Relaxed structures from a DFT study of amorphous Ti30Al45C25; melt-quenched

They can include metastable forms, forms that only their symmetry keeps from distorting, and reference structures, such as a clean host or a free molecule. Many lattices were held, and may come from another functional. Learned potentials proposed many of the starting structures, and made any amorphous part.

A cell of the glass (63 Al, 35 C and 42 Ti atoms), relaxed in PBEsol with its volume free:
140
Lattice="12.3309 0 0 0 12.3309 0 0 0 12.3309" pbc="T T T"
C 9.37 5.71 0.069
Al 2.26 0.89 0.182
Al 5.027 1.492 0.219
Al 10.197 2.282 0.163
Ti 4.311 6.204 0.256
Al 6.343 4.306 0.412
Al 7.271 6.843 0.388
Al 7.674 2.029 0.498
Ti 4.149 9.047 0.748
C 0.42 6.149 0.903
Al 10.957 7.082 0.859
Ti 11.883 9.969 0.936
Al 0.213 2.52 1.027
Al 5.62 11.226 1.037
Al 9.138 9.594 1.162
Ti 3.685 3.491 1.345
C 5.468 7.601 1.359
C 10.886 3.542 1.678
C 1.642 3.7 1.662
Ti 9.167 4.658 1.782
Al 2.13 5.617 1.913
Al 2.233 10.832 1.857
Ti 1.31 8.17 2.122
Al 10.195 12.014 2.052
C 4.127 5.386 2.179
Ti 6.699 8.973 2.282
Al 3.926 0.686 2.547
Al 0.411 0.359 2.57
Ti 12.022 5.027 2.566
C 10.37 6.436 2.618
C 3.134 9.218 2.647
Ti 7.528 12.196 2.619
Al 6.029 2.895 2.734
Ti 6.051 5.956 2.674
Al 8.592 7.26 2.675
Al 3.871 7.378 2.719
Al 11.09 8.317 3.111
C 4.001 2.641 3.205
Al 8.58 2.307 3.273
Al 11.232 2.572 3.471
Ti 1.741 2.789 3.465
Ti 4.721 10.388 3.616
Al 0.183 10.372 3.895
C 6.864 10.449 3.858
C 6.855 1.484 4.024
Al 3.832 4.576 4.012
Ti 8.915 9.876 4.037
C 0.545 8.213 4.091
C 0.401 3.98 4.39
Al 8.061 4.762 4.371
C 4.34 12.274 4.43
Al 9.871 0.206 4.621
Al 2.279 12.111 4.573
Ti 10.307 6.286 4.652
Ti 2.519 8.912 4.691
Ti 1.393 6.281 4.77
Ti 4.792 1.891 4.897
C 9.819 2.303 4.925
C 11.844 4.942 4.874
Al 7.327 7.23 4.884
C 10.722 10.602 4.916
Al 6.43 12.076 4.948
Al 4.768 7.451 5.109
Al 0.301 1.288 5.355
C 4.442 9.483 5.497
Al 5.861 4.648 5.751
Ti 11.616 8.668 5.81
Ti 7.572 2.422 5.863
Al 10.133 4.013 5.94
C 2.853 7.233 5.98
C 9.913 10.112 6.014
Al 1.895 3.535 6.075
Ti 6.378 9.565 6.109
Ti 4.207 11.457 6.362
C 10.427 7.039 6.544
Al 8.96 8.416 6.451
Al 1.573 10.483 6.556
Ti 11.476 11.563 6.604
C 5.58 2.77 6.673
Al 12.018 5.692 6.839
Ti 10.112 1.629 6.942
Al 3.389 5.566 6.923
C 6.399 11.525 6.85
Al 8.442 11.829 6.942
Ti 8.587 5.832 7.111
C 12.068 1.125 7.296
Al 3.83 2.068 7.333
Al 1.317 7.745 7.267
Ti 3.909 8.631 7.383
Al 6.018 6.803 7.581
Ti 1.653 0.591 7.805
C 8.266 1.486 7.759
Al 12.302 3.044 7.847
Ti 6.229 1.076 7.955
C 4.061 0.214 8.157
C 5.875 8.727 8.234
Al 10.125 9.983 8.165
Ti 5.239 4.131 8.336
Al 8.092 3.464 8.352
Ti 10.839 7.46 8.491
Ti 5.68 10.769 8.71
Al 3.062 10.844 8.801
C 9.043 6.568 8.942
Ti 0.408 10.047 8.923
Al 2.399 3.349 9.02
Ti 7.81 8.461 9.014
Al 11.357 0.193 9.11
Ti 10.514 4.672 9.148
C 8.55 5.361 9.496
Al 0.784 5.499 9.5
Al 2.342 8.243 9.626
Al 8.195 11.159 9.595
Al 3.625 6.046 9.696
Ti 3.983 1.165 9.997
Ti 9.17 1.552 9.987
Al 6.571 5.813 10.188
Al 5.191 8.337 10.211
Al 6.519 2.637 10.293
C 11.459 6.321 10.335
Al 1.384 12.16 10.339
Ti 12.305 2.418 10.54
C 10.431 3.279 10.727
Al 6.422 0.121 10.804
Al 11.997 8.269 10.807
Ti 10.295 10.21 10.835
C 7.251 7.705 10.873
Al 4.376 3.905 10.971
Ti 9.464 7.045 10.953
C 0.073 10.64 11.077
Ti 8.623 4.173 11.163
Al 4.095 11.014 11.258
Al 7.176 9.628 11.64
C 3.263 2.44 11.753
Ti 1.619 6.842 11.815
Al 1.772 9.637 11.758
Al 1.802 4.077 11.892
Ti 11.366 4.862 11.899
Ti 11.817 0.09 12.144
C 10.417 8.664 12.133
Al 8.835 12.077 12.159

A cell of the glass (63 Al, 35 C and 42 Ti atoms), relaxed in PBEsol with its volume free:
140
Lattice="12.3976 0 0 0 12.3976 0 0 0 12.3976" pbc="T T T"
Al 4.132 5.25 0.015
Al 7.186 0.674 0.215
Al 7.637 5.353 0.244
Ti 5.885 7.682 0.299
C 10.662 7.283 0.483
Al 0.361 3.022 0.692
Al 12.193 5.999 0.745
Al 2.777 12.326 0.743
Al 8.755 8.054 0.761
Ti 12.328 8.708 0.786
Ti 5.451 10.868 0.87
Al 0.037 11.671 1.019
C 4.435 3.295 1.14
Al 3.177 9.071 1.08
C 7.019 9.24 1.209
Al 2.284 6.348 1.605
Al 8.018 10.953 1.782
Al 9.623 1.502 2.047
C 6.463 12.308 1.985
Al 7.791 3.404 2.073
Al 2.671 3.643 2.089
Ti 4.95 1.403 2.244
Al 5.31 4.59 2.405
Al 10.536 10.096 2.431
Al 7.581 6.186 2.693
Ti 10.501 7.445 2.689
Al 1.523 0.941 2.828
Al 5.206 9.058 2.82
Ti 1.143 10.17 2.937
Al 3.579 11.297 2.941
Al 0.325 4.935 3.024
C 12.104 8.773 2.985
Al 7.425 1.063 3.257
Al 11.615 2.577 3.366
C 6.208 2.729 3.406
Ti 7.797 8.741 3.372
Al 2.878 7.976 3.575
Al 9.579 4.696 3.711
Al 11.411 12.302 3.763
C 11.137 6.002 3.987
Al 5.234 6.717 4.046
Ti 5.989 11.399 4.102
C 9.664 8.979 4.191
Al 4.365 3.155 4.309
Ti 2.765 5.322 4.316
Ti 0.43 7.33 4.383
Ti 8.865 11.097 4.35
Al 1.679 2.848 4.664
Ti 6.969 4.135 4.755
Al 3.629 0.703 4.922
Ti 11.371 9.795 4.942
C 7.163 9.914 5.023
C 7.71 0.295 5.064
Ti 9.202 1.92 5.109
Al 1.336 11.689 5.121
Al 3.429 10.017 5.182
Ti 11.614 4.538 5.367
Al 7.517 6.676 5.398
Ti 6.209 1.621 5.645
Ti 10.258 7.104 5.556
Al 11.897 1.824 5.882
C 5.161 12.042 5.894
C 5.365 3.737 5.964
Al 5.704 8.77 5.972
C 11.98 8.254 6.122
Al 2.75 7.2 6.204
Al 8.629 9.073 6.187
C 7.852 2.931 6.359
Al 1.402 4.561 6.593
Al 8.974 4.567 6.617
C 3.183 5.307 6.619
Ti 5.134 5.756 6.72
Ti 7.056 11.3 6.651
C 10.176 1.328 6.774
Ti 3.636 3.257 6.841
C 10.696 5.488 6.95
Ti 1.28 9.338 6.853
Al 9.752 11.721 6.879
C 5.165 0.402 7.07
Al 1.872 1.094 7.24
Al 12.296 11.636 7.247
Ti 12.373 6.736 7.439
Al 6.364 3.433 7.71
Ti 4.397 10.929 7.657
Al 11.035 9.053 7.836
Ti 8.469 1.551 7.906
Al 11.753 4.076 8.042
Al 7.316 6.608 8.012
C 1.815 7.653 7.983
Ti 11.324 1.422 8.413
C 8.27 11.872 8.393
Al 3.554 8.451 8.515
C 0.339 10.178 8.471
C 5.917 5.192 8.603
Ti 2.483 5.828 8.687
Ti 9.867 6.237 8.737
Al 6.286 9.037 8.686
Ti 4.39 1.228 8.776
Al 8.821 9.962 9.002
Al 1.888 3.038 9.134
Al 2.144 11.127 9.089
C 11.423 7.481 9.18
Al 9.45 3.673 9.337
Al 6.407 11.715 9.297
C 4.166 11.705 9.523
Ti 0.722 8.583 9.653
Ti 4.56 4.11 9.867
C 9.774 1.83 9.952
Al 12.286 5.844 10.041
Ti 5.203 6.734 9.968
Ti 11.746 11.228 9.986
Al 6.809 1.99 10.058
Al 7.261 4.748 10.088
C 10.845 0.855 10.337
Ti 8.889 12.372 10.366
Al 7.982 7.443 10.474
Ti 11.793 2.959 10.621
C 3.397 5.781 10.564
Ti 4.546 9.901 10.613
C 4.899 2.153 10.723
C 6.186 8.411 10.774
Al 1.303 0.637 10.94
Ti 10.539 8.194 10.934
C 1.381 2.612 11.135
Al 2.802 7.588 11.246
Al 4.576 0.178 11.265
C 12.008 9.666 11.346
Ti 1.754 4.716 11.369
C 6.396 11.575 11.355
C 5.908 5.313 11.513
Ti 7.488 9.852 11.533
Al 10.064 5.457 11.634
C 12 4.671 11.749
Ti 1.627 10.361 11.694
Ti 8.76 2.749 11.889
Ti 3.273 2.409 12.041
Ti 5.978 3.278 12.172
Al 10.151 10.546 12.215
Al 10.931 0.973 12.339
C 3.597 10.694 12.277

A cell of the glass (63 Al, 35 C and 42 Ti atoms), relaxed in PBEsol with its volume free:
140
Lattice="12.4023 0 0 0 12.4023 0 0 0 12.4023" pbc="T T T"
C 12.229 7.764 0.014
C 11.655 1.63 0.092
Al 7.863 3.426 0.091
Al 11.232 9.725 0.14
Al 1.166 10.768 0.322
Al 2.621 8.482 0.46
Ti 1.212 1.083 0.563
Ti 8.54 6.18 0.562
C 0.99 7.159 0.567
Ti 6.497 11.185 0.59
Al 5.448 5.404 0.659
Ti 11.74 5.829 0.85
Al 9.351 11.124 1.231
C 6.085 0.69 1.328
Ti 10.277 3.519 1.289
Al 3.968 0.427 1.367
Al 3.069 2.945 1.487
Ti 2.365 6.071 1.661
Ti 8.213 1.04 1.75
Al 0.733 3.802 1.838
C 8.476 4.509 1.785
Al 11.225 0.696 1.909
Ti 5.856 2.644 1.897
Al 9.896 8.42 1.953
Ti 6.969 8.505 1.963
Ti 0.137 8.517 2.092
Al 4.272 10.161 2.063
C 8.515 7.174 2.441
Al 4.576 7.361 2.494
C 11.478 4.559 2.62
C 6.286 10.367 2.561
C 9.849 1.917 2.747
Al 7.049 5.787 2.822
Al 1.048 11.258 2.804
Al 4.208 4.601 3.121
Ti 9.837 5.772 3.131
Al 1.294 1.455 3.153
Al 2.342 8.404 3.349
Ti 5.715 12.187 3.321
Al 8.508 3.295 3.376
Al 8.106 10.744 3.494
C 6.195 7.549 3.63
Al 10.975 10.553 3.566
Al 3.976 1.923 3.943
Ti 11.318 2.975 4.005
Ti 0.262 5.575 4.028
Al 9.563 0.537 4.244
Ti 8.176 7.948 4.433
Al 6.197 3.961 4.514
Ti 5.799 9.521 4.464
Al 11.101 7.989 4.57
Al 3.244 11.519 4.569
Al 2.826 6.058 4.698
Al 6.978 1.604 4.792
Ti 0.743 10.02 5.238
C 5.18 11.407 5.217
Al 1.566 2.7 5.334
C 7.778 9.823 5.295
Al 8.359 5.252 5.381
Ti 5.7 6.67 5.425
Al 12.181 0.276 5.497
C 10.614 1.6 5.544
C 0.052 4.091 5.534
Al 3.195 8.455 5.727
Ti 4.022 3.881 5.937
C 2.564 10.335 6.139
Ti 9.695 10.296 6.057
C 7.624 6.969 6.169
Ti 7.148 11.583 6.172
Al 0.73 7.354 6.333
C 5.101 8.486 6.253
Ti 4.815 0.832 6.41
Al 11.166 5.419 6.407
Al 8.964 1.471 6.732
Al 9.483 7.47 6.735
C 3.842 5.759 6.766
C 0.836 1.378 6.911
Ti 11.638 2.709 6.872
Ti 1.653 4.877 6.88
Ti 4.519 10.363 6.906
C 5.231 5.427 7.135
Ti 6.986 8.81 7.075
Ti 2.035 12.101 7.141
Ti 6.538 3.393 7.158
C 8.83 12.023 7.413
C 4.603 2.677 7.549
Al 9.039 3.999 7.5
Al 2.656 2.237 7.708
Al 11.997 10.883 7.736
Al 1.839 9.378 7.844
C 5.581 11.895 7.852
Ti 7.051 6.07 7.97
Ti 4.58 7.399 8.007
C 6.421 10.685 7.997
C 10.767 4.469 8.208
Al 11.419 8.196 8.391
Al 8.591 10.428 8.556
Ti 4.149 4.517 8.653
Ti 7.139 0.189 8.911
C 7.584 4.207 8.856
Al 2.146 6.621 8.945
C 2.533 0.555 8.996
Ti 0.547 1.23 9.039
C 6.565 7.81 8.952
Ti 10.022 0.248 9.091
Ti 12.058 5.589 9.308
Al 8.672 7.904 9.299
Al 4.137 11.82 9.305
Al 5.119 2.124 9.36
Al 10.842 2.886 9.446
C 11.93 11.876 9.517
Al 1.748 3.824 9.59
Al 8.087 2.452 9.701
Al 3.522 9.029 9.925
Ti 6.241 9.715 9.877
Al 10.765 10.141 10.045
Ti 1.477 11.2 9.992
Ti 9.16 5.058 10.067
Al 6.319 4.395 10.491
Al 0.714 8.282 10.532
Al 6.768 7.012 10.841
C 6.737 11.818 10.823
Al 2.947 1.176 10.905
Al 4.118 6.343 10.877
C 11.126 5.383 11.029
C 5.422 11.519 11.075
Ti 10.612 7.492 11.168
Al 8.638 11.766 11.186
C 2.039 9.591 11.26
Ti 3.949 3.673 11.489
Al 11.658 12.246 11.492
Al 0.003 3.346 11.591
Al 1.613 5.543 11.565
Ti 5.958 1.296 11.735
Al 9.762 1.695 11.71
Ti 3.749 10.886 11.836
Al 8.357 9.011 11.942
C 10.118 5.404 11.981
Al 5.211 8.542 12.333
C 5.838 3.469 12.353
